Computed values

Compound & Case & Theory & Remark & Result \\
\hline
Al(CH3)3I* + ZrI3* → Al(CH3)2I* + Zr(CH3)I3* on the Al-terminated D023 ZrAl3(110) surface & - & RPBE//rev-vdW-DF2 & an adsorbate has partly split; the saddle is only one stage's, and another may be higher; the barrier may be too low, as DFT didn't follow the whole path; DFT didn't follow the whole path & energy barrier measured from the isolated adsorbed reactants 0.72 eV \\
reaction NiCp(NO)* + H* → Ni(NO)* + CpH* on Ni(111) & - & RPBE//rev-vdW-DF2 & the path's real top is probably higher; only an estimate, as no saddle converged & energy barrier measured from the isolated adsorbed reactants 1.70 eV \\
reaction of adsorbed Rh(CH2CHCH2)(CO)2 with adsorbed O to give adsorbed Rh(CH2CHCH)(CO)2 and adsorbed OH on Rh(111) pre-covered with 7.9 O atoms per nm² & lateral cell area: 1.01 nm² & r²SCAN+rVV10//rev-vdW-DF2 & the same calculation in rev-vdW-DF2 missed its lab check on clean surfaces' barriers; the layer rearranges into a higher form than its reference, and a lower one may exist; the search may have missed a lower arrangement of the layer; the slab's lower magnetic state isn't used & energy barrier measured from the isolated adsorbed reactants 1.74 eV; transition-state destabilization relative to the clean surface, both energies referenced to the gas (positive = less stable) 2.57 eV \\
reaction H2O* + F* → HF* + OH* on the Pt(111) surface & - & optB88-vdW//rev-vdW-DF2 & the same calculation in rev-vdW-DF2 missed its lab check; a lower minimum lies just before the saddle; the saddle is mainly another motion than the bond's breaking; the top lies below the separated reactants or products & energy barrier measured from the isolated adsorbed reactants -0.11 eV \\
reaction Ru(cymene)(tmm)* + O* → Ru(CH2C(CH)CH2)(cymene)* + OH* on Ru(0001) precovered with 5.0 O per nm² & 1.59 nm² cell, cymene: p-cymene, tmm: trimethylenemethane & optB88-vdW//rev-vdW-DF2 & the same calculation in rev-vdW-DF2 missed its lab check on clean surfaces' barriers & energy barrier measured from the isolated adsorbed reactants 0.96 eV \\
the reaction TiCpCl3* + H* → TiCpCl2* + HCl* on Si/Ti-terminated Ti5Si3(0001) & - & r²SCAN+rVV10//rev-vdW-DF2 & the same calculation in rev-vdW-DF2 missed its lab check; run without spin, with rev-vdW-DF2's change with spin added; the program warned about an electronic state; the path's real top is probably higher; only an estimate, as no saddle converged & energy barrier measured from the isolated adsorbed reactants 1.79 eV \\
reaction NiCl2* + H* → NiCl* + HCl* on Ni-terminated δ-Ni2Si(100) (axes b < a < c) precovered with 11.5 H per nm² & lateral cell area: 1.05 nm² & RPBE//rev-vdW-DF2 & the layer rearranges into a higher form than its reference, and a lower one may exist; the path's real top is probably higher; only an estimate, as no saddle converged & energy barrier measured from the isolated adsorbed reactants 0.54 eV; transition-state destabilization relative to the clean surface, both energies referenced to the gas (positive = less stable) 1.25 eV \\
reaction Si2H6* + Br* → SiH3SiH2* + HBr* on Mo/Si-terminated tetragonal MoSi2(110) & - & optB88-vdW//rev-vdW-DF2 & the same calculation in rev-vdW-DF2 missed its lab check; an adsorbate has partly split & energy barrier measured from the isolated adsorbed reactants 1.16 eV \\